{"compound": "3C-SiC", "space_group": "F-43m", "system": "F on C's site, 3C polytype, charge +2, spin 1/2, about C3v symmetry, nucleus: C with 4 Si at 1.88 to 1.89 Å, 6.56 Å from the atom with the most spin, mean of 3 alike", "method": "HSE06", "remark": "probably depends on the cell's size", "¹³C hyperfine A-tensor eigenvalue closest to zero [MHz]": 10.3, "principal ¹³C hyperfine coupling constant of intermediate magnitude [MHz]": 10.3, "largest-magnitude principal value of the ¹³C hyperfine tensor [MHz]": 10.4, "core-polarization correction to the ¹³C Fermi-contact hyperfine coupling [MHz]": 0.28}